First-principles data

| Formula | Symmetry | Case | Functional | Remark | Substitution energy [eV] |
|---|---|---|---|---|---|
| MgLaSn | P6$_{3}$/mmc | Al replacing Sn, 1 in 12 | PET-OMAD-S (machine-learned potential) | doubtful: it relaxed to a cell whose proportions differ from the given one's by over 8% | 1.13 |
| Sc$_{2}$NiAl$_{8}$ | P4/mmm | Ti replacing Sc, 1 in 8 | r2SCAN meta-GGA | - | 0.40 |
| Cu2CdSiS4 | Pmn21 | As substituting for S (site 1 of 3), 1 in 16 | GGA-PBEsol | - | 1.75 |
| MgCu$_{2}$Zn$_{10}$ | P-1 | Pt replacing Cu (site 2 of 2), 1 in 4 | GGA-PBEsol | - | -1.13 |
| CoAl$_{6}$Si$_{2}$ | P31m | In replacing Si, 1 in 12 | PET-OMat-S (machine-learned potential) | - | 0.73 |
| Cr$_{6}$AlP | Pm-3 | Cu replacing Cr, 1 in 24 | HSE06 hybrid DFT | - | 0.99 |
| MgCu4Sn-type MgLaNi$_{4}$ | - | Li replacing Mg, 1 in 4 | r2SCAN meta-GGA | - | 0.06 |
| CoAgAl$_{2}$ | I-4m2 | Mn replacing Co, 1 in 9 | r2SCAN meta-GGA | doubtful: it includes the strain energy of another functional's geometry | 0.01 |
| niobium tetratelluride | C2/c | Sn replacing Nb, 1 in 6 | GGA-PBEsol | - | 2.34 |
| Hf$_{5}$GaSb$_{3}$ | P6$_{3}$/mcm | Sn replacing Sb, 1 in 12 | MS0 | doubtful: it includes the strain energy of another functional's geometry | 0.05 |
| IrMoO$_{5}$ | Amm2 | Ta replacing Ir, 1 in 4 | MS-PBEl | doubtful: it includes the strain energy of another functional's geometry | -7.68 |
| Sr$_{3}$Sn$_{2}$O$_{7}$ | Cmcm | Bi replacing Sr (5-fold site), 1 in 6 | r2SCAN meta-GGA | - | 6.63 |